Calculated properties

When the (100) surface of Cu2HfS2Se in C2/m (9.2 Å film) is calculated with MACE-MPA-0 (machine-learned potential), the E_surf is 0.19 J/m2.

We ran DFT-HSE06 on the (10-10) surface of Zr3Ir2RhAl3 in P-62m (12.2 Å film) (remark: doubtful: it includes the strain energy of another functional's geometry) and found that its E_surf is 2.25 J/m2.

We ran DFT-PBEsol on a (001)-oriented N1 V3 Zn2 surface in P4132, No. 213 (thickness t = 6.5 Å) and found that its E_surf is 2.99 J/m2.

When a (110)-oriented ordered Rb0.5K0.5Cl surface in Fm-3m, No. 225 (thickness t = 8.1 Å) is calculated with DFT-HSE06, the E_surf is 0.18 J/m2.

We ran DFT-r2SCAN on a (100)-oriented Cd3 Se2 Te3 Zn2 surface in Imm2, No. 44 (thickness t = 4.3 Å) and found that its E_surf is 0.25 J/m2.

We ran DFT-PBEsol on the (001) surface of NaIn2I3 in Immm (7.2 Å film) and found that its E_surf is 0.17 J/m2.

We ran rev-vdW-DF2 on the (100) surface of W2NiP3 in C2/m (12.1 Å film) (remark: doubtful: it includes the strain energy of another functional's geometry) and found that its E_surf is 2.14 J/m2.

We ran SevenNet-0 (machine-learned potential) on the (11-20) surface of LiCrSe2 in P-3m1 (10.9 Å film) and found that its E_surf is 0.58 J/m2.